crystal & symmetry & system & functional & remark & result & experiment \\
\hline
HoCo3B2 & P6/mmm & under uniaxial strain of +1.5% in the [11-20] direction & LDA+U & - & largest local spin magnetic moment μ_spin 3.944 Bohr magnetons & unstrained HoCo3B2 (phase not stated): ordered moment = 5.08 μB (for Ho, 4.5 K, neutron diffraction) \\
Cd2SnPbPAs3 & P1 & - & DFT (LDA) & - & formation energy per atom -0.02 eV atom⁻¹ & - \\
HfNi6Sn & P-6m2 & - & DFT-PBEsol & without LO-TO splitting & ω_max(Γ) 267 1/cm & - \\
Ga5AlP4As2 & P3m1 & - & DFT-r2SCAN & - & conduction-band effective mass 0.25 m0 & - \\
Rh5Ge3 & Cmmm & in the unit cell of Rh5Sn3 & DFT-HSE06 & - & electronic DOS in a window of about ±0.2 eV centered on the Fermi energy 0.350 states/eV per atom & - \\
V2Ni3 & I4/mmm & in the unit cell of V2Pd3 & DFT-r2SCAN & - & electronic DOS in a window of about ±0.2 eV centered on the Fermi energy 1.246 states/eV per atom & - \\
cubic double perovskite Sr2MnTeO6 & - & - & DFT-HSE06 & not the ground state & maximum zone-centre vibrational frequency of the computational cell 773.6 1/cm; largest local spin magnetic moment μ_spin 4.369 Bohr magnetons & - \\
L12 VPd3 & - & - & DFT-r2SCAN & - & net magnetic moment μ 0.34 μB/atom & - \\
Ti3Se2S4 & C2/m & P = 4 GPa & HISS & doubtful & computed band gap 0.37 eV & - \\
Cd3Mn3Se4Te2 & P3m1 & - & DFT (LDA) & not the ground state & electronic DOS in a window of about ±0.4 eV centered on the Fermi energy 0.442 states/eV per atom; near-EF spin polarization -75.60 %; largest local spin magnetic moment μ_spin 4.290 Bohr magnetons & - \\
YGa3 & Pm-3m & - & DFT-r2SCAN & - & elastic constant C44 40.85 GPa; νH 0.260; longitudinal acoustic velocity (polycrystalline average) 4.469 km s⁻¹; transverse sound velocity vt of the polycrystalline aggregate 2.546 km s⁻¹; elastic-constant Debye temperature TD 315.1 K & - \\
AlGe3C3N & Pm & - & DFT-HSE06 & - & average nearest-neighbor distance around Ge (CN = 4) 1.954 angstrom & - \\
CaPd2As2P2 & Immm & - & PET-MAD-S 1.6 (machine-learned potential) & doubtful: the cell and its end members may not have kept one structure & E_mix (ref. CaPd2P4 and CaPd2As4, both I4/mmm) 29.08 meV atom⁻¹ & - \\
Ta3W & P4/mmm & - & DFT-PBEsol & without LO-TO splitting & ω_max(Γ) 189 1/cm & - \\
InGaS2 & R3m & -3% biaxial strain in the (0001) plane, other dimensions held & PBE0 & - & computed band gap 3.06 eV & - \\
LiZnN & R3m & - & PET-OMat-S (machine-learned potential) & - & Voigt–Reuss–Hill shear modulus 22.58 GPa; modulus of elasticity (Hill average) 58.56 GPa; elastic constant C11 75.21 GPa; elastic constant C12 42.24 GPa; elastic constant C13 18.22 GPa; elastic constant C33 126.6 GPa & - \\